First-principles data

HSE06 gives F on O's site next to Zn on Ga's site in β-Ga2O3 in C2/m (charge +1, spin 1/2, on the Ga site with 4 O at a mean 1.84 Å and the O site with 3 Ga at a mean 1.91 Å, about C1 symmetry, nucleus: Ga with 4 O at 1.82 to 1.90 Å, 1.9 Å from the atom with the most spin) a ⁶⁹Ga quadrupole coupling constant of 30.2 MHz, an EFG asymmetry (V_xx − V_yy)/V_zz of 0.69, a local spin population from Voronoi analysis of -0.005 electrons, a local s-channel spin population (PAW-sphere projection) of -0.004 electrons, a net p-electron spin within the atom's projector augmented-wave sphere of -0.008 electrons and a d contribution to the site's PAW-sphere spin magnetisation of 0.003 electrons.
r2SCAN predicts that Mg on Si's site next to Ti on Si's site in beta-Si3N4 in P63/m (net spin 0 μB at charge -2 and 1 μB at charge -3) (remark: the pair isn't bound at some charges; such values missed their lab check) has an energy released on relaxing charge state -2 from the equilibrium geometry of charge state -3 to its own of 0.76 eV, a Huang–Rhys factor in charge state -2, starting from the geometry of charge state -3 of 12, an effective mode energy in charge state -2, one-dimensional -2/-3 configuration coordinate of 54 meV, an energy released on relaxing charge state -3 from the equilibrium geometry of charge state -2 to its own of 0.69 eV, a Huang–Rhys factor in charge state -3, starting from the geometry of charge state -2 of 11 and an effective mode energy in charge state -3, one-dimensional -2/-3 configuration coordinate of 51 meV.
transition-state theory with Eckart tunneling on r²SCAN-D4//ωB97X-D3(BJ) predicts that the gas-phase ligand-exchange reaction ReF6 + SiCl4 → ReClF5 + SiCl3F (remark: not checked against measurements; strong spin-orbit coupling is left out) has a log10 of the high-pressure-limit rate constant (cm³ molecule⁻¹ s⁻¹) at 100 °C of -31.7, a log10 of the high-pressure-limit rate constant (cm³ molecule⁻¹ s⁻¹) at 200 °C of -28.2, a log10 of the high-pressure-limit rate constant (cm³ molecule⁻¹ s⁻¹) at 300 °C of -25.8 and a log10 of the high-pressure-limit rate constant (cm³ molecule⁻¹ s⁻¹) at 400 °C of -24.2.
LAK on r²SCAN geometries gives an O atom (bonded to 3 In and 1 Zn; 3.44 Å from the defect) at interstitial H (charge -1; as a hydroxyl; nearest metals In at 2.2 Å, In at 2.5 Å, Zn at 2.5 Å, In at 2.9 Å and Zn at 3.2 Å) in amorphous In-Zn oxide (In:Zn = 2:1) (remark: such values missed their lab check; a learned potential made the glass; it may ionize in a larger cell; metals trap two of the electrons, and in HSE06 such forms are almost never as stable as charge +1; the sign means little, as η is near 1) a ¹⁷O QCC (C_Q) of -2.24 MHz.